Cu<sub>2</sub>O(100) with bridging OH at an areal density of 5.6/nm², standing in for copper's native oxide, MoCl5 adsorbed on a full inhibitor layer of butylphosphonic acid (bound by BuPO3H2 + OH* → PC4H10O3* + H2O; 5.6 per nm²), less one molecule per cell,, 1.43 nm² cell; optB88-vdW//r2SCAN+rVV10 (remark: not checked against measurements; its electronic state is in doubt; the adsorbed precursor is ionized, so this holds only at about one per cell; the reference layer relaxed to a lower form); molecular adsorption energy, E(surface + molecule) − E(surface) − E(molecule) -1.27 eV
Si vacancy near the interface of pseudomorphic Si<sub>0.75</sub>Ge<sub>0.25</sub> on Si(001), 4.8 Å into the Si0.75Ge0.25 from interface 1, at a site bonded to 4 Si; DFT-HSE06 (remark: one site in one model; a nearby site is lower; a lower state of another sort isn't counted; includes a wider rearrangement of the stack; this method missed its lab check); thermodynamic charge-state transition energy (-1/-2) from the top of the silicon valence band 0.92 eV; E<sub>C</sub> − E<sub>t</sub> (-1/-2, Si) 0.20 eV
the reaction AlClI3* → AlClI2* + I* on Al/Sc-terminated Al3Sc(111); rev-vdW-DF2 (remark: further bonds break past the saddle); Al–I distance in the transition state, breaking bond 2.75 angstrom; ν<sub>imag</sub> of the transition state (magnitude, slab frozen) 59 cm^-1; Bader charge on the adsorbate in the transition state (net) -0.88 e; ZPVE correction to the forward barrier height -0.01 eV
H<sub>2</sub>F<sub>3</sub>⁻ attack on Si(OH)<sub>3</sub>-OH in aqueous solution with Si–O bond cleavage, 3 further explicit waters, etchant at 1 mol/L, an alternative to the lowest path found, associative path; ωB97M-V/C-PCM//B3LYP-D4 (remark: this method missed its lab check); activation free energy at 25 °C (largest rise from the reactants or any earlier minimum) 54.9 kJ/mol
wurtzite aluminium nitride, Si replacing N (SiN), in its lowest form at each charge; DFT-HSE06 (remark: not checked against measurements); Fermi level above E<sub>V</sub> at which the stable charge state changes between +1 and 0, for a hydrostatic volume change of -1.5% 2.316 eV; Fermi level above E<sub>V</sub> at which the stable charge state changes between +1 and 0, for a hydrostatic volume change of +1.5% 2.251 eV; thermodynamic transition level ε(+1/0) relative to the valence band maximum under -2% biaxial strain in the (001) plane 2.532 eV; thermodynamic transition level ε(+1/0) relative to the valence band maximum under +2% biaxial strain in the (001) plane 2.040 eV; defect level E(+1/0) − E<sub>v</sub> in the most stable orientation, uniaxially stressed along [100] to -1% strain 2.293 eV; defect level E(+1/0) − E<sub>v</sub> in the most stable orientation, uniaxially stressed along [100] to +1% strain 2.265 eV
BaTiO3 in P4mm, tetragonal perovskite structure, in shear on (010) along [001], other stresses relaxed; DFT-r2SCAN (remark: in r2SCAN the structure is unstable, or nearly so, even before it's strained); Cauchy shear stress at 1.4% shear strain 0.85 GPa; Cauchy shear stress at 1.92% shear strain 1.41 GPa; Cauchy shear stress at 2.4% shear strain 1.96 GPa; Cauchy shear stress at 3.5% shear strain 3.03 GPa; Cauchy shear stress at 7% shear strain 6.27 GPa; Cauchy shear stress at 10.5% shear strain 8.75 GPa
initially bare α-Al2O3(0001), after adsorbing 5.1 HBr per nm², 1.37 nm² cell; r2SCAN+rVV10; N<sub>broken</sub> (back bonds, per cell) 0.0
c-[CCHCHCHCHCH]* + O* → c-[CCCHCHCHCH]* + OH* on Ru(0001); optB88-vdW//rev-vdW-DF2 (remark: the same calculation in rev-vdW-DF2 missed its lab check); transition-state energy relative to the separately adsorbed reactants 1.76 eV
GaN(0001) covered by 3/4 ML OH + 1/4 ML H<sub>2</sub>O at Ga atop sites, band of the O-H stretch of hydrogen-bonded OH2 bonded to Ga (the 5th highest in wavenumber of 5 such; one mode per cell), 1.0 nm² cell; r2SCAN+rVV10 (remark: not checked against measurements; the slab has an unscreened polarization field); IR intensity per cell from the dynamic dipole normal to the surface 1.4 km/mol
a free-standing (111) film of 10 cation layers cut from monoclinic (P21/c) HfO2, bare; LDA on r2SCAN+rVV10 geometries (remark: not checked against measurements); surface formation energy (mean of both faces) 1.64 J/m²; E − E(bulk monoclinic P21/c) 249.1 meV per cation; magnitude of the vacuum-level step across the film 0.00 eV
amorphous In-Ga-Zn oxide (In:Ga:Zn = 2:1:2), O atom (bonded to 1 In, 1 Ga and 2 Zn at 1.82 to 2.17 Å), defect-free, quenched sample 1; r2SCAN with semicore states (remark: such values missed their lab check; a learned potential made the glass); C_Q (e²qQ/h) of ¹⁷O -1.82 MHz
the gas-phase dissociation Ag(OH) → Ag + OH; r2SCAN-D4//ωB97X-D3(BJ) (remark: not checked against measurements); bond strength (BDE, 0 K) 2.32 eV
gas-phase dissociation ZnMe(nBu) → Zn(nBu) + CH3; B2GP-PLYP-D3(BJ)//ωB97X-D3(BJ) (remark: not checked against measurements); bond strength (BDE, 0 K) 3.03 eV
gas-phase reaction [MnI2]2 → 2 MnI2; ωB97M(2)//PBE0-D3(BJ) (remark: not checked against measurements; a ground state's spin is unsure); enthalpy of dissociation at 298 K 147.8 kJ/mol
amorphous SiO<sub>2</sub> with 4.1 OH/nm², RuO4 adsorbed, 1.45 nm² cell, gas at 10 Pa; transition-state theory on HSE06-D3(BJ)//r2SCAN+rVV10 (remark: not checked against measurements; one patch of a glass that a learned potential made; the slab has a lower form); log10(θ) at adsorption-desorption equilibrium for the intact molecule, 250 °C, reactions ignored -5.4
gas-phase reaction Mn(iPr-amd)2 + HF → MnF(iPr-amd) + HiPr-amd, iPr-amd: N,N'-diisopropylacetamidinato; r2SCAN-D4//PBE0-D3(BJ) (remark: not checked against measurements); reaction enthalpy ΔH<sub>r</sub> at T = 298 K -5.4 kJ/mol